crystal & symmetry & method & DD-r2SCANH minimum direct gap minus fundamental gap [eV] \\
\hline
BaMgTe$_{2}$ & R-3m & DD-r2SCANH with spin-orbit coupling & 0.64 \\